Simulation summary

Crystal	Case	Theory	Remark	Result
amorphous SiO2 with 4.1 OH per nm²	reaction O-[C4H12NSi]* + Hf(OtBu)4 → O-Hf(OtBu)3* + [C4H12NSi]OtBu (Hf(OtBu)4 = tetrakis(tert-butoxo)hafnium) at a full inhibitor layer of bis(dimethylamino)dimethylsilane (bound by SiMe2(NMe2)2 + H* → SiC4H12N* + C2H7N; 2.1 per nm²), 1.45 nm² cell	rev-vdW-DF2//r2SCAN+rVV10	not checked against measurements; one patch of a glass that a learned potential made; the slab has a lower form	E<sub>TS</sub> relative to the separated reactants 2.35 eV; final-state energy with products adsorbed, relative to reactants at infinite separation 1.76 eV; ΔE<sub>r</sub> for non-interacting reactants going to non-interacting products 0.31 eV
bare W(110)	reaction [CH3O3S]* + Mo(CO)6 → [CH3O3S]Mo(CO)5* + CO at a full inhibitor layer of methanesulfonic acid (bound by MeSO3H → CH3SO3* + ½ H2; 6.1 per nm²), 1.48 nm² cell	rev-vdW-DF2//r2SCAN+rVV10	not checked against measurements	E<sub>TS</sub> relative to the separated reactants 1.02 eV; activation barrier relative to the adsorbed state 1.31 eV; final-state energy with products adsorbed, relative to reactants at infinite separation 0.61 eV; ΔE<sub>r</sub> for non-interacting reactants going to non-interacting products 0.76 eV
NH<sub>2</sub>/NH-terminated amorphous Si<sub>3</sub>N<sub>4</sub> (4.3 NH<sub>2</sub>/nm², 4.3 NH/nm²)	reaction N-H* + MoO2Cl2 → N-MoO2Cl* + HCl at a full inhibitor layer of benzoic acid (bound by PhCOOH + NH2* → C7H5O2* + NH3; 4.3 per nm²), less one molecule per cell,, 1.16 nm² cell	rev-vdW-DF2//r2SCAN+rVV10	not checked against measurements; an unconfirmed saddle; its edge-sharing tetrahedra may be unusually reactive; one patch of a glass that a learned potential made; the slab has a lower form	E<sub>TS</sub> relative to the separated reactants 0.67 eV; activation barrier relative to the adsorbed state 1.19 eV
Ru(0001) (clean surface)	reaction Ru(dmbd)(CO)3 → Ru(dmbd)(CO)2* + CO* (Ru(dmbd)(CO)3 = tricarbonyl(2,3-dimethylbutadiene)ruthenium) at a full inhibitor layer of trimethoxy(propyl)silane (bound by Si(nPr)(OMe)3 → SiC6H15O3* + ½ H2; 1.9 per nm²), 1.57 nm² cell	rev-vdW-DF2//r2SCAN+rVV10	not checked against measurements; from a constrained structure, not a true saddle; the inhibitors move aside, over an unknown barrier; the top may be a constrained point on the way into the layer	E<sub>TS</sub> relative to the separated reactants 2.70 eV
amorphous Al<sub>2</sub>O<sub>3</sub> with 7.2 OH per 100 Å² of surface	reaction O-H* + WCl5 → O-WCl4* + HCl at a full inhibitor layer of acetylacetone (enol) (bound by Hacac + OH* → C5H7O2* + H2O; 3.6 per nm²), less one molecule per cell,, 1.11 nm² cell	HSE06-D3(BJ)//r2SCAN+rVV10	not checked against measurements; one patch of a glass that a learned potential made; the slab has a lower form; the top may be a constrained point on the way into the layer	E<sub>TS</sub> relative to the separated reactants -0.72 eV; shift of the transition-state energy by the inhibitor, inhibited less uninhibited surface, each at its best site 0.83 eV